Computed values

Within DFT-LDA, α-Na2MoO4 is found to have a computed minimum direct energy gap of 4.52 eV. Experiment gives it an optical gap of 4.57 eV (absorption edge from [F(R)hv]^2 plot, UV-Vis diffuse reflectance). Within r²SCANh, TlInP2Se6 (space group P-1) is found to have a ΔE_f of -0.40 eV atom⁻¹.